Simulation summary

Calculations on the recoil ejection of O from the surface of bare TiN(100) modified by O replacing N (1.4 per square nanometre) (single recoil event of 8.929 eV, O knocked outward at 0° to the surface normal, starting 0.14 Å below the highest atom, 5 O-Ti bonds to the substrate, 0.71 nm² supercell at 0 K) with r2SCAN molecular dynamics yield a force pulling the O back (at 5.25 fs) of 1.72 eV/Å, a force pulling the O back (at 10.77 fs) of 2.87 eV/Å, a force pulling the O back (at 15.81 fs) of 3.53 eV/Å, a force pulling the O back (at 22.83 fs) of 3.57 eV/Å, a force pulling the O back (at 31.69 fs) of 2.27 eV/Å and a force pulling the O back (at 41.08 fs) of 1.42 eV/Å.